Computed values

The complex formed by Al incorporated on the In sublattice and Al incorporated on the In sublattice (Al_In–Al_In) in cubic indium sesquioxide (charge +1, spin 1/2, on the In site with 6 O at a mean 2.18 Å and the In site with 6 O at a mean 2.19 Å, about C1 symmetry, nucleus: In with 6 O at 2.13 to 2.25 Å, 3.88 Å from the atom with the most spin) was studied in r2SCAN on HSE06 geometries, where its ¹¹⁵In nuclear quadrupole coupling constant equals -88.7 MHz and its N↑ − N↓ in the atom's Voronoi cell equals 0.000 electrons.

The complex formed by W incorporated on the In sublattice and antisite Zn on the Ga sublattice (W_In–Zn_Ga) in indium gallium zinc oxide (P2/m) (Ga and Zn ordered in rows, charge 0, spin 1, on the In site with 6 O at a mean 2.19 Å, about Cs symmetry, nucleus: In with 6 O at 2.14 to 2.24 Å, 3.34 Å from the atom with the most spin, mean of 2 alike) was studied in DD-PBE0 on HSE06 geometries (remark: sensitive to the k-mesh), where its ¹¹⁵In nuclear quadrupole coupling constant equals 154 MHz and its N↑ − N↓ in the atom's Voronoi cell equals 0.017 electrons.

Within r2SCAN on HSE06 geometries, the complex formed by In incorporated on the Hf sublattice and In incorporated on the Hf sublattice (In_Hf–In_Hf) in monoclinic hafnium dioxide (charge -1, spin 1/2, about C1 symmetry, nucleus: In with 7 O at 2.11 to 2.31 Å, part of the defect, 2.19 Å from the atom with the most spin, mean of 2 alike) (remark: this charge is never the stable one) is found to have a ¹¹⁵In nuclear quadrupole coupling constant of 93.5 MHz and a N↑ − N↓ in the atom's Voronoi cell of -0.004 electrons.